Simulation summary

PBEsol+D3(BJ) gives CS2 [Pnma] a calculated Eg^dir of 3.270 eV. HSE06 gives Ag2PdTe [Cmcm, no. 63] a DOS within ~0.2 eV of EF of 0.097 states/eV per atom. GAM predicts that Al4AsGa2P5 [P3m1, no. 156] has a calculated Eg^dir of 1.890 eV. PBEsol predicts that InSr [R-3m, no. 166] (started as CuPt type) has a formation energy per atom of -0.22 eV/atom. HSE06+BSE gives CaH2S2 [P-3m1, no. 164] (on the lattice of SrH2S2) an EB of the lowest-lying direct exciton of 0.958 eV, a lowest bright exciton energy of 4.032 eV and a n_BSE(589 nm) of 1.997. optB88-vdW predicts that CsIrS2 [R3m, no. 160] has an effective mass of electrons of 0.52 m₀. PET-OMat-S (machine-learned potential) predicts that Cr4VN3 [P63/mmc] (remark: without LO-TO splitting) has a highest optical phonon frequency at Γ of 560 1/cm. r²SCAN predicts that Ba2BiKO5 [Immm, no. 71] (-1% biaxial strain in the (010) plane) has an atomic volume of 18.6 Å³ per atom. HSE06 predicts that GeRh4TiZn2 [I4mm, no. 107] has a calculated E_gap of 0.00 eV. HSE06 gives Lu4SbSe3 [I4/mmm, no. 139] a formation energy per atom of -1.60 eV/atom. PBEsol predicts that Br5ClRb2Zr [I4mm, no. 107] has a mean high-frequency relative permittivity of 3.562, a strong optical absorption onset E_onset at 10 μm⁻¹ of 2.988 eV, a reflectance at 589 nm of 14.52 %, a RI at 589 nm of 2.231, an optical constant k at λ = 589 nm of 0.000 and a RI at 193 nm of 1.956. PBEsol gives wurtz-kesterite Cu2S4SiZn (-1.5% uniaxial strain along [100], other dimensions held) an effective mass of electrons of 0.21 m₀.